{"compound": "ZrNbSi", "space_group": "Pnma", "method": "MS-PBEl", "remark": "doubtful: it includes the strain energy of another functional's geometry", "formation energy [eV/atom]": -0.75}
{"compound": "pentacopper silicide (Cu5Si)", "space_group": "Cm", "system": "neutral Cu vacancy (site 1 of 5), copper-rich, 36 atoms/cell", "method": "r²SCAN", "formation energy [eV]": 0.68}
{"compound": "PtCu2Al", "space_group": "F-43m", "system": "(110) surface, slab thickness = 4.2 Å", "method": "WC", "remark": "doubtful: it includes the strain energy of another functional's geometry", "surface energy [J/m2]": 1.83}
{"compound": "TlMnAlF6", "space_group": "P312", "system": "neutral H interstitial, 27-atom cell", "method": "DD-r2SCANH", "remark": "doubtful", "computed widest gap near the Fermi level [eV]": 6.306}
{"compound": "Ti3TaAl2N2", "space_group": "P3m1", "system": "neutral Ta-on-Ti antisite (site 2 of 3), 32-atom cell", "method": "HSE12", "density of states within about 0.4 eV of the Fermi level [states/eV per atom]": 0.273}
{"compound": "RuCuAl4", "space_group": "P4/nbm", "method": "PET-OMAD-S (machine-learned potential)", "bulk modulus [GPa]": 92}
{"compound": "HfTaSe2Te2", "space_group": "P2/m", "system": "2D sheet, 2L", "method": "HSE06+D3(BJ)", "remark": "doubtful", "work function [eV]": 4.64}
{"compound": "pyrochlore La2Ir2O7", "system": "S atom occupying an O lattice site (next to 4 La), 1 out of 28", "method": "PBEsol", "remark": "doubtful: the cell isn't fully relaxed", "density of states within about 0.4 eV of the Fermi level [states/eV per atom]": 0.420}